Computed values

With optB88-vdW//rev-vdW-DF2, we obtain for Ru(cyclo[CH2CHCHCHCHCH])(cymene) adsorbed on Ru(10-15) (cymene: p-cymene) (remark: the same calculation in rev-vdW-DF2 missed its lab check) a formation energy (against Ru(s), CH4(g) and H2(g)) of 10.39 eV.
Calculations on Mo(CO)(NO) adsorbed on Mo(110) with RPBE//rev-vdW-DF2 (remark: the same calculation in rev-vdW-DF2 missed its lab check) yield a formation energy (against Mo(s), CH4(g), H2O(g), NH3(g) and H2(g)) of 2.88 eV.
Calculations on Cl on O's site in amorphous InGaZnO4 of low density (4.75 g/cm³) (at an O site originally bonded to Ga at 1.82 Å, In at 2.06 Å, In at 2.11 Å, Fermi level at the conduction band minimum, against ½Cl2 and ½O2) with HSE06 (relaxed in HSE06) (remark: a learned potential made the glass; not checked against measurements; one site in one model; the ion has left its site, so it's more like an interstitial near a neutral vacancy) yield a formation energy (charge -1) of 2.04 eV.